Formula, Symmetry, Method, Remark, Total-energy difference E − E_Cc [meV per atom]
1T-SnSSe, -, DFT-LDA, doubtful: it includes the strain energy of another functional's geometry, -142.7
SiO2, P6222, DFT (PBE), doubtful: it includes the strain energy of another functional's geometry, 6.16